First-principles data

r²SCAN+rVV10 predicts that a (0001) slab of trigonal zirconium disulfide (ZrS2) in P-3m1, No. 164 has a surface energy per unit area of 0.16 J/m2.
DFT (r2SCAN) predicts that a (210) slab of cubic MgSc2O4 in Fd-3m, No. 227 has a surface energy per unit area of 1.65 J/m2.
DFT (r2SCAN) predicts that a (100) slab of cubic silver phosphate has a surface energy per unit area of 0.52 J/m2.
r²SCAN+rVV10 gives the (01-11) surface of TiV2 in P-3m1 a surface energy per unit area of 2.35 J/m2.
DFT (r2SCAN) predicts that a (11-1) slab of monoclinic SmAcBe2O5 in P2_1/c, No. 14 has a surface energy per unit area of 1.11 J/m2.
DFT (r2SCAN) predicts that a (10-12) slab of hexagonal WReSi2 in P-6m2, No. 187 has a surface energy per unit area of 2.58 J/m2.
DFT (r2SCAN) predicts that the (001) surface of Ag2ScInS4 in Imma has a surface energy per unit area of 0.42 J/m2.
DFT (r2SCAN) gives a (021) slab of orthorhombic Hf2ZrN in Cmmm, No. 65 a surface energy per unit area of 2.19 J/m2.
DFT (r2SCAN) gives the (331) surface of Sc3Zn3O in Fd-3m a surface energy per unit area of 1.63 J/m2.
r²SCAN+D4 predicts that a (10-14) slab of anti-CdCl2-type diyttrium carbide has a surface energy per unit area of 1.04 J/m2.
DFT (r2SCAN) gives a (110) slab of monoclinic Rb2CdZn2GeTe6 in C2/c, No. 15 a surface energy per unit area of 0.26 J/m2.
r²SCAN+rVV10 gives the (11-20) surface of Cu2Be13Te14 in R3m a surface energy per unit area of 0.55 J/m2.